Simulation summary

The complex formed by P incorporated on the Si sublattice and Ga incorporated on the Si sublattice (PSi–GaSi) in 4H-SiC (4H, Q = 0, Si–C bonds of 1.89–1.90 Å (4 bonds) at one Si site and 1.88–1.89 Å (4 bonds) at the other) was studied in r2SCAN meta-GGA (remark: such values missed their lab check), where its initial-state chemical shift of the carbon 1s binding energy for one atom 1.1 Å from the centre of the defect, referenced to the perfect lattice equals 0.33 eV, its C 1s binding-energy shift from the defect-free crystal in the initial-state approximation (average of 2 atoms 2.4 Å from the defect center) equals 0.84 eV, its C 1s binding-energy shift from the defect-free crystal in the initial-state approximation (average of 2 atoms 2.5 Å from the defect center) equals -0.52 eV, its Si 2p binding-energy shift from the defect-free crystal in the initial-state approximation (average of 4 atoms 2.7 Å from the defect center) equals 0.00 eV, its initial-state chemical shift of the carbon 1s binding energy for one atom 3.2 Å from the centre of the defect, referenced to the perfect lattice equals 0.79 eV and its initial-state chemical shift of the carbon 1s binding energy for one atom 3.4 Å from the centre of the defect, referenced to the perfect lattice equals -0.49 eV.